DFT results

Formula; Space group; System; Functional; Result
Ru3Ni2; P-3m1; -; DFT (PBE); density of states within about 0.2 eV of the Fermi level 1.260 states/eV per atom
Ni3N; P6322; +1% biaxial strain in the (0001) plane; DFT (PBE); "density of states within about 0.2 eV of the Fermi level 0.598 states/eV per atom; energy relative to the unstrained cell 1.507 meV/atom; mean in-plane stress, positive in tension 2.501 GPa"
MnCoB2; No. 31; under uniaxial strain of +1.6% in the [100] direction; revPBE; "density of states within about 0.2 eV of the Fermi level 0.488 states/eV per atom; spin polarisation near the Fermi level -50.61 %; largest spin moment on one atom 1.766 μB"
CuZn; R-3m; +0.75% biaxial strain in the (0001) plane; DFT (PBE); "density of states within about 0.2 eV of the Fermi level 0.275 states/eV per atom; mean in-plane stress, positive in tension 1.683 GPa"